Crystal & Case & Functional & Remark & Ga 2p binding energy shift relative to defect-free bulk in the initial-state approximation (single atom 3.7 Å from the defect centre) [eV] \\
\hline
wurtzite GaN & W(i), charge state 0 & r2SCAN & such values missed their lab check, which had only other elements; metastable, as the same atoms form a lower defect & 0.16 \\